We ran DFT (PBEsol) on the (101) surface of NiAuIn4 [P4/mmm] (3.7 Å film) and found that its work function is 4.1 eV. When Li substituting for Au in CrPd2Au [P4/mmm] (1 in 8) is calculated with PBEsol+DMFT, the largest lasting moment of a d shell in the paramagnet is 4.325 μB and the largest instantaneous moment of a d shell is 4.414 μB. We ran HSEsol on a (11-20) slab of Zn2Au2YSr [P-3m1, trigonal] (d_slab = 4.5 Å) and found that its calculated band gap is 0.0 eV. When a (110) slab of Cu2Ni3Co [P4mm, tetragonal] (d_slab = 5.2 Å) is calculated with r²SCAN+rVV10 (remark: doubtful), the density of states within about 0.2 eV of the Fermi level is 0.774 states/eV per atom and the spin polarisation near the Fermi level is -72.81 %.